Relaxed structures from a DFT study of interstitial Li at the P core of the 30° Shockley partial in GaP (F-43m)

They can include metastable forms and reference structures, such as a clean host or a free molecule. Learned potentials proposed many of the starting structures, and made any amorphous part.

The defect in the dipole's cell (Ga288LiP288, net moment 1 μB), relaxed in r2SCAN:
577
Lattice="20.6184 -18.908 0.9328 19.5518 18.908 -0.8187 0 0 15.4207" pbc="T T T"
P 12.02 9.058 -0.346
Ga 27.623 9.84 -0.273
P 16.536 5.895 -0.177
Ga 25.442 6.675 -0.196
P 18.744 9.034 -0.156
P 25.414 9.032 -0.198
Ga 14.272 9.831 -0.224
P 14.289 12.194 -0.198
Ga 16.596 3.535 -0.114
Ga 23.287 3.531 -0.092
P 23.225 5.889 -0.145
Ga 18.769 6.675 -0.144
Ga 20.973 9.817 -0.149
P 20.975 12.178 -0.114
Ga 16.534 12.972 -0.124
Ga 23.199 12.964 -0.14
P 23.229 15.325 -0.066
Ga 14.578 0.379 0.048
Ga 21.178 0.385 0.042
P 16.593 15.332 -0.04
Ga 18.836 16.131 -0.014
P 12.407 -0.424 0.098
Ga 25.826 -2.744 0.228
Ga 12.459 -2.786 0.266
P 30.426 -3.446 0.387
Ga 10.312 -6.016 0.455
Ga 30.411 -5.83 0.48
P 10.31 -3.703 0.46
P 8.072 -6.729 0.577
Ga 5.889 -2.776 0.702
Ga 32.695 -2.7 0.827
P 5.969 -0.401 0.87
Ga 3.801 0.391 0.932
P 39.639 -0.408 1.065
Ga 37.437 0.395 1.121
P 32.867 -0.355 1.23
P 4.043 2.755 1.168
Ga 6.302 3.479 1.289
P 6.367 5.901 1.35
Ga 33.164 3.603 1.442
P 33.2 5.951 1.477
Ga 8.664 6.684 1.526
P 10.99 2.683 1.644
P 30.953 2.886 1.609
Ga 28.759 6.732 1.611
P 28.744 9.077 1.632
Ga 10.902 9.868 1.562
Ga 13.217 3.519 1.731
P 13.167 5.888 1.662
P 26.56 5.902 1.723
Ga 15.409 6.678 1.737
P 15.389 9.041 1.717
Ga 24.302 9.811 1.738
P 17.723 2.746 1.837
P 24.406 2.747 1.838
Ga 19.947 3.529 1.847
Ga 26.615 3.541 1.776
P 19.886 5.887 1.791
Ga 22.11 6.67 1.783
P 22.081 9.028 1.775
Ga 17.627 9.822 1.769
P 17.64 12.183 1.805
P 24.295 12.166 1.771
Ga 19.872 12.969 1.823
P 9.149 -0.594 1.862
P 28.887 -0.39 1.881
Ga 24.534 0.389 1.935
P 19.921 15.33 1.906
Ga 22.15 16.127 1.888
P 15.642 -0.4 2.02
P 22.323 -0.403 1.969
Ga 11.245 0.336 1.999
Ga 17.852 0.389 1.982
P 18.01 -16.143 2.123
Ga 20.231 -15.346 2.094
P 20.232 -3.543 2.103
Ga 15.765 -2.759 2.126
Ga 22.454 -2.759 2.107
P 20.293 -12.984 2.167
Ga 15.861 -12.181 2.222
Ga 22.518 -12.192 2.182
P 15.867 -9.825 2.244
P 22.546 -9.832 2.203
Ga 18.085 -9.042 2.203
Ga 24.776 -9.044 2.25
P 18.065 -6.684 2.184
P 24.777 -6.685 2.219
Ga 20.286 -5.9 2.17
P 13.559 -3.554 2.206
P 26.973 -3.534 2.196
Ga 29.205 -2.707 2.238
Ga 30.939 0.629 2.241
Ga 13.606 -5.912 2.257
Ga 27.013 -5.893 2.288
P 29.282 -9.854 2.39
Ga 11.418 -9.069 2.368
P 11.402 -6.722 2.394
P 31.535 -6.662 2.442
Ga 9.178 -2.854 2.36
Ga 6.958 -5.958 2.521
P 6.971 -3.614 2.585
Ga 33.79 -5.908 2.653
P 33.839 -3.547 2.736
Ga 36.106 -2.777 2.828
Ga 7.243 0.36 2.78
P 2.736 -0.41 2.864
Ga 0.538 0.397 2.918
P 36.336 -0.419 3.03
Ga 34.144 0.362 3.127
P 7.488 2.708 3.188
P 34.248 2.752 3.327
Ga 32.097 6.722 3.424
Ga 9.771 3.44 3.484
Ga 29.886 3.697 3.548
P 9.78 5.835 3.466
P 29.858 6.019 3.539
P 12.018 9.047 3.513
Ga 12.02 6.669 3.562
Ga 14.264 9.831 3.633
Ga 27.634 9.832 3.58
P 14.354 2.736 3.7
P 27.727 2.757 3.696
Ga 16.589 3.527 3.746
P 16.531 5.888 3.68
P 23.23 5.89 3.708
Ga 18.764 6.671 3.712
Ga 25.448 6.681 3.657
P 18.742 9.032 3.699
P 25.418 9.037 3.655
Ga 20.972 9.817 3.706
P 14.28 12.197 3.661
P 20.979 12.178 3.74
Ga 16.524 12.972 3.735
Ga 23.204 12.965 3.715
Ga 27.801 0.375 3.825
P 21.075 2.744 3.783
Ga 23.289 3.531 3.76
P 16.576 15.332 3.825
P 23.248 15.329 3.791
Ga 18.815 16.13 3.845
P 19.002 -0.402 3.901
P 25.606 -0.404 3.901
Ga 14.483 0.38 3.93
Ga 21.208 0.387 3.886
P 21.327 -16.14 4.017
Ga 23.563 -15.348 4.037
P 16.898 -3.548 4.048
Ga 19.11 -2.759 4.02
P 12.254 -0.421 4.025
Ga 16.902 -15.349 4.067
P 16.96 -12.984 4.133
P 23.633 -12.983 4.109
Ga 19.18 -12.194 4.102
P 19.197 -9.833 4.127
Ga 21.422 -9.045 4.128
P 21.41 -6.687 4.106
Ga 16.95 -5.905 4.112
Ga 23.639 -5.904 4.132
P 23.587 -3.547 4.057
Ga 12.437 -2.775 4.133
Ga 25.816 -2.753 4.09
Ga 25.859 -12.183 4.215
P 25.915 -9.824 4.188
Ga 14.756 -9.048 4.182
P 14.736 -6.695 4.168
P 28.172 -6.663 4.241
P 30.441 -3.442 4.237
P 12.546 -9.845 4.264
Ga 28.161 -9.038 4.297
Ga 10.271 -5.917 4.324
Ga 30.415 -5.828 4.333
P 10.232 -3.545 4.342
P 8.065 -6.725 4.431
Ga 5.925 -2.797 4.552
Ga 32.731 -2.731 4.669
P 6.113 -0.426 4.703
Ga 31.007 0.625 4.722
Ga 3.899 0.393 4.782
P 39.579 -0.408 4.935
Ga 37.378 0.397 5.003
P 4.077 2.76 5.017
P 33.057 -0.412 5.074
Ga 6.333 3.534 5.09
P 6.393 5.902 5.179
Ga 33.185 3.607 5.276
P 33.208 5.954 5.331
Ga 8.644 6.67 5.349
P 30.988 2.87 5.426
Ga 10.897 9.868 5.413
P 10.94 2.668 5.5
P 13.152 5.873 5.515
Ga 28.755 6.735 5.492
P 28.744 9.077 5.497
Ga 13.192 3.501 5.591
Ga 26.607 3.544 5.612
P 19.889 5.888 5.644
P 26.556 5.904 5.579
Ga 15.396 6.668 5.591
Ga 22.113 6.669 5.636
P 15.384 9.032 5.569
P 22.08 9.026 5.629
Ga 17.623 9.815 5.623
Ga 24.302 9.806 5.594
P 24.291 12.161 5.63
P 29.064 -0.34 5.727
P 17.732 2.746 5.688
P 24.399 2.747 5.694
Ga 19.954 3.53 5.7
P 17.639 12.177 5.657
Ga 19.87 12.966 5.675
Ga 22.144 16.13 5.732
P 15.685 -0.408 5.825
P 22.303 -0.406 5.838
Ga 17.883 0.39 5.809
Ga 24.504 0.388 5.814
P 19.918 15.328 5.753
P 17.994 -16.142 5.983
Ga 20.218 -15.343 5.953
P 20.288 -12.981 6.023
Ga 22.515 -12.188 6.038
P 18.066 -6.685 6.043
Ga 20.286 -5.902 6.027
P 13.581 -3.572 6.036
P 20.23 -3.545 5.962
P 26.994 -3.516 6.048
Ga 15.782 -2.766 5.968
Ga 22.451 -2.761 5.965
Ga 11.172 0.348 6.014
Ga 15.867 -12.179 6.076
P 15.869 -9.825 6.101
P 22.548 -9.827 6.058
Ga 18.087 -9.042 6.06
Ga 24.782 -9.04 6.107
P 24.784 -6.678 6.074
Ga 13.619 -5.929 6.1
Ga 27.023 -5.88 6.141
Ga 29.233 -2.675 6.086
P 29.282 -9.859 6.244
Ga 11.423 -9.088 6.197
P 11.415 -6.746 6.196
P 31.531 -6.662 6.299
Ga 6.955 -5.976 6.382
Ga 9.163 -2.899 6.371
Ga 33.784 -5.906 6.517
P 6.951 -3.63 6.464
P 33.826 -3.544 6.614
Ga 36.087 -2.765 6.695
P 2.735 -0.404 6.675
Ga 0.541 0.402 6.739
Ga 7.069 0.396 6.712
P 36.264 -0.402 6.926
Ga 34.055 0.421 7.048
P 7.458 2.731 7.029
P 9.152 -0.603 7.056
P 34.234 2.785 7.194
Ga 9.757 3.458 7.345
P 9.768 5.846 7.309
Ga 32.091 6.719 7.279
Ga 29.893 3.591 7.383
P 29.874 5.948 7.387
Ga 12.013 6.669 7.412
P 12.017 9.047 7.363
Ga 27.624 9.827 7.437
P 14.375 2.739 7.548
P 27.709 2.773 7.542
P 16.538 5.895 7.532
Ga 25.443 6.672 7.515
P 25.413 9.028 7.512
Ga 14.264 9.826 7.486
P 14.286 12.19 7.512
Ga 27.878 0.421 7.619
P 21.073 2.742 7.641
Ga 16.601 3.537 7.595
Ga 23.289 3.53 7.617
P 23.225 5.888 7.565
Ga 18.77 6.674 7.565
P 18.742 9.033 7.554
Ga 20.971 9.814 7.561
P 20.97 12.174 7.596
Ga 16.529 12.97 7.586
Ga 23.193 12.957 7.57
P 23.211 15.317 7.644
P 25.664 -0.391 7.728
P 16.587 15.33 7.67
Ga 18.827 16.13 7.697
P 12.473 -0.447 7.822
P 18.978 -0.401 7.766
Ga 14.629 0.391 7.75
Ga 21.187 0.385 7.751
P 21.332 -16.139 7.865
Ga 16.899 -15.344 7.93
Ga 23.569 -15.343 7.876
P 16.891 -3.547 7.907
P 23.595 -3.541 7.91
Ga 19.104 -2.758 7.878
Ga 25.825 -2.743 7.937
P 16.959 -12.981 7.992
P 23.639 -12.981 7.958
Ga 19.179 -12.192 7.959
Ga 25.88 -12.201 8.026
P 19.2 -9.831 7.984
P 25.915 -9.834 8.043
Ga 14.75 -9.053 8.039
Ga 21.424 -9.044 7.983
P 14.729 -6.697 8.028
P 21.414 -6.684 7.961
Ga 16.944 -5.905 7.97
Ga 23.643 -5.899 7.985
Ga 12.496 -2.816 7.978
P 12.532 -9.837 8.122
Ga 28.157 -9.04 8.142
P 28.168 -6.664 8.096
P 30.426 -3.446 8.097
Ga 10.321 -6.066 8.16
Ga 30.409 -5.83 8.189
P 10.349 -3.751 8.163
P 8.073 -6.741 8.285
Ga 5.866 -2.798 8.407
Ga 32.695 -2.699 8.537
P 5.901 -0.419 8.56
Ga 3.752 0.417 8.65
P 39.622 -0.408 8.778
Ga 37.425 0.396 8.833
P 32.868 -0.354 8.94
P 4.055 2.77 8.873
Ga 6.326 3.533 8.941
P 6.389 5.901 9.029
Ga 33.164 3.602 9.155
P 33.2 5.95 9.191
Ga 8.641 6.673 9.192
P 9.22 -0.61 9.328
P 10.989 2.696 9.328
P 30.952 2.886 9.321
Ga 28.76 6.729 9.322
P 28.745 9.073 9.344
Ga 10.898 9.867 9.263
Ga 13.22 3.528 9.438
P 13.17 5.892 9.36
P 26.56 5.901 9.434
Ga 15.409 6.679 9.444
P 15.39 9.041 9.425
Ga 24.305 9.811 9.448
P 17.729 2.747 9.545
P 24.406 2.747 9.549
Ga 26.615 3.539 9.487
P 19.888 5.889 9.501
Ga 22.112 6.672 9.493
P 22.083 9.03 9.484
Ga 17.627 9.821 9.479
P 17.638 12.182 9.515
P 24.299 12.168 9.479
Ga 19.87 12.967 9.534
P 28.886 -0.39 9.592
Ga 24.535 0.389 9.646
Ga 19.952 3.531 9.557
P 19.914 15.329 9.615
Ga 22.141 16.125 9.598
P 15.672 -0.402 9.721
P 22.324 -0.402 9.682
Ga 11.317 0.365 9.675
Ga 17.875 0.391 9.689
P 18.005 -16.142 9.835
Ga 20.225 -15.343 9.804
P 20.233 -3.543 9.816
Ga 15.783 -2.762 9.834
Ga 22.456 -2.758 9.818
P 20.29 -12.982 9.878
Ga 15.861 -12.182 9.934
Ga 22.517 -12.192 9.885
P 22.546 -9.831 9.914
Ga 18.085 -9.043 9.914
P 18.067 -6.685 9.897
P 24.776 -6.685 9.929
Ga 20.288 -5.9 9.881
P 13.583 -3.57 9.918
P 26.972 -3.531 9.906
Ga 29.204 -2.706 9.948
P 15.867 -9.827 9.957
Ga 24.778 -9.044 9.954
Ga 13.618 -5.928 9.966
Ga 27.011 -5.89 9.995
Ga 9.2 -2.902 10.018
Ga 30.939 0.629 9.953
P 29.281 -9.857 10.095
Ga 11.424 -9.086 10.078
P 11.415 -6.742 10.1
P 31.534 -6.662 10.151
Ga 6.963 -5.962 10.228
P 6.978 -3.611 10.28
Ga 33.788 -5.908 10.362
P 33.838 -3.547 10.447
Ga 7.219 0.368 10.361
Ga 36.104 -2.777 10.54
P 2.708 -0.411 10.572
Ga 0.518 0.401 10.63
P 36.333 -0.419 10.745
Ga 34.142 0.363 10.84
P 7.513 2.699 10.849
P 34.247 2.753 11.04
P 9.791 5.84 11.138
Ga 32.097 6.723 11.138
Ga 9.793 3.446 11.187
P 12.021 9.051 11.216
Ga 29.886 3.697 11.26
P 29.858 6.02 11.252
Ga 12.031 6.674 11.26
Ga 14.267 9.833 11.341
Ga 27.635 9.836 11.29
P 14.362 2.743 11.404
P 27.727 2.758 11.408
P 16.535 5.892 11.387
P 23.231 5.891 11.419
Ga 18.768 6.674 11.421
Ga 25.449 6.683 11.367
P 18.745 9.034 11.409
P 25.419 9.039 11.366
Ga 20.974 9.819 11.416
P 14.281 12.199 11.37
P 20.982 12.18 11.449
Ga 16.526 12.973 11.445
Ga 23.208 12.967 11.424
Ga 27.801 0.376 11.536
P 21.075 2.745 11.494
Ga 16.596 3.531 11.453
Ga 23.29 3.532 11.471
P 16.577 15.333 11.536
P 23.254 15.33 11.492
P 19.001 -0.4 11.619
P 25.605 -0.403 11.613
Ga 14.508 0.387 11.615
Ga 21.208 0.388 11.6
Ga 18.816 16.129 11.558
P 21.326 -16.139 11.725
Ga 23.563 -15.345 11.734
Ga 19.111 -2.757 11.733
P 12.292 -0.423 11.68
Ga 16.9 -15.348 11.78
P 16.959 -12.984 11.846
P 23.629 -12.982 11.819
Ga 19.178 -12.193 11.813
Ga 25.857 -12.184 11.841
P 19.196 -9.832 11.839
Ga 21.421 -9.044 11.836
P 21.409 -6.686 11.818
Ga 16.95 -5.904 11.825
Ga 23.638 -5.903 11.841
P 16.9 -3.547 11.764
P 23.586 -3.546 11.769
Ga 12.447 -2.781 11.829
Ga 25.815 -2.752 11.801
P 25.915 -9.824 11.898
Ga 14.757 -9.049 11.895
P 14.737 -6.695 11.885
P 28.17 -6.657 11.948
P 30.44 -3.441 11.948
P 12.546 -9.843 11.982
Ga 28.158 -9.03 11.988
Ga 10.276 -5.921 12.013
Ga 30.415 -5.827 12.04
P 10.242 -3.548 12.012
P 8.068 -6.72 12.141
Ga 5.933 -2.795 12.255
P 6.138 -0.423 12.339
Ga 32.731 -2.731 12.38
Ga 31.007 0.626 12.434
Ga 3.912 0.384 12.458
P 39.577 -0.408 12.651
Ga 37.378 0.397 12.717
P 4.075 2.753 12.717
P 33.057 -0.412 12.787
Ga 6.335 3.483 12.755
P 6.39 5.907 12.851
Ga 33.184 3.609 12.989
P 33.208 5.956 13.045
Ga 8.685 6.72 12.992
P 30.988 2.87 13.137
Ga 10.91 9.877 13.116
P 10.97 2.685 13.186
P 13.165 5.882 13.216
Ga 28.755 6.74 13.203
P 28.742 9.083 13.209
Ga 13.211 3.511 13.301
Ga 26.606 3.545 13.323
P 26.556 5.906 13.29
Ga 15.408 6.676 13.3
Ga 22.113 6.671 13.347
P 15.389 9.039 13.279
P 22.082 9.029 13.34
Ga 17.628 9.82 13.333
Ga 24.304 9.811 13.305
P 24.296 12.167 13.339
P 29.063 -0.34 13.438
P 17.73 2.747 13.399
P 24.399 2.748 13.405
Ga 19.952 3.53 13.411
P 19.889 5.889 13.355
P 17.643 12.18 13.367
Ga 19.876 12.969 13.385
Ga 22.158 16.129 13.441
P 15.665 -0.402 13.541
Ga 17.869 0.39 13.522
Ga 24.503 0.389 13.526
P 19.928 15.33 13.462
P 22.301 -0.405 13.552
Ga 11.161 0.347 13.609
P 17.995 -16.142 13.694
Ga 20.22 -15.344 13.663
P 20.287 -12.981 13.734
Ga 22.511 -12.185 13.742
Ga 20.284 -5.9 13.739
P 20.228 -3.543 13.676
Ga 15.77 -2.76 13.678
Ga 22.45 -2.76 13.677
Ga 15.866 -12.177 13.788
P 15.868 -9.823 13.816
P 22.546 -9.826 13.769
Ga 18.085 -9.04 13.772
Ga 24.778 -9.037 13.81
P 18.064 -6.683 13.757
P 24.784 -6.677 13.784
Ga 13.611 -5.917 13.811
P 13.568 -3.56 13.752
P 26.995 -3.516 13.759
Ga 29.233 -2.675 13.796
P 29.286 -9.832 13.946
Ga 11.419 -9.07 13.91
P 11.405 -6.724 13.909
Ga 27.022 -5.88 13.851
P 31.535 -6.656 14.008
Ga 9.174 -2.856 14.029
Ga 6.958 -5.958 14.094
Ga 33.788 -5.903 14.227
P 6.964 -3.613 14.168
P 33.828 -3.542 14.325
Ga 36.09 -2.765 14.406
P 2.765 -0.406 14.373
Ga 7.125 0.32 14.374
Ga 0.563 0.398 14.445
P 9.224 -0.584 14.494
P 36.266 -0.402 14.639
Ga 34.056 0.421 14.76
P 7.474 2.684 14.756
Li 7.514 5.078 14.814
P 34.235 2.785 14.904
P 9.801 5.853 15.018
Ga 32.089 6.728 14.99
Ga 9.821 3.41 15.069
Ga 29.893 3.594 15.094
P 29.873 5.951 15.097
Ga 12.066 6.688 15.124
Ga 27.878 0.422 15.329
P 14.371 2.737 15.261
P 27.709 2.774 15.253
P 25.665 -0.392 15.439
P 21.07 2.743 15.352
P 18.965 -0.399 15.479
P 21.339 -16.141 15.572
Ga 23.577 -15.351 15.585
Ga 16.901 -15.344 15.641
P 16.88 -3.541 15.62
P 23.596 -3.541 15.621
Ga 19.096 -2.756 15.589
P 16.96 -12.981 15.703
P 23.628 -12.986 15.666
Ga 19.18 -12.192 15.671
Ga 25.844 -12.178 15.731
P 19.2 -9.831 15.694
Ga 21.423 -9.043 15.694
P 14.721 -6.687 15.74
P 21.414 -6.684 15.672
Ga 16.937 -5.9 15.681
Ga 23.643 -5.899 15.696
P 12.527 -9.826 15.834
P 25.915 -9.823 15.751
Ga 14.745 -9.044 15.75
P 28.169 -6.665 15.807
Ga 28.16 -9.039 15.858
